Calculated properties

According to r²SCAN, Ta2MoB6 in P6/mmm has an absorption cross section per unit volume of a small sphere in water from 400 to 700 nm of 15 μm²/μm³ and an absorption cross section per unit volume of a small sphere in water from 700 to 1350 nm of 2.4 μm²/μm³.
At the r²SCAN level, tetragonal Y<sub>2</sub>Ni<sub>3</sub>CuSn<sub>4</sub> in No. 115 shows an absorption cross section per unit volume of a small sphere in water from 400 to 700 nm of 17 μm²/μm³ and an absorption cross section per unit volume of a small sphere in water from 700 to 1350 nm of 8.3 μm²/μm³.
According to r²SCAN, tetragonal ScPd<sub>14</sub>Ga in No. 123 has an absorption cross section per unit volume of a small sphere in water from 400 to 700 nm of 16 μm²/μm³ and an absorption cross section per unit volume of a small sphere in water from 700 to 1350 nm of 3.9 μm²/μm³.
At the r²SCAN level, tetragonal U<sub>2</sub>SbO<sub>2</sub> in No. 139 shows an absorption cross section per unit volume of a small sphere in water from 400 to 700 nm of 13 μm²/μm³ and an absorption cross section per unit volume of a small sphere in water from 700 to 1350 nm of 5.6 μm²/μm³.